Computed values

Crystal, System, Method, E_vac − EF [eV]
BaMo₃Te₃, "(0001) slab, approximately 11 Å thick, with Sr on the outermost Ba sites", DFT-PBEsol, 3.47
Zr₃Se, "(110) slab, slab thickness of about 8 Å", DFT-PBEsol, 3.33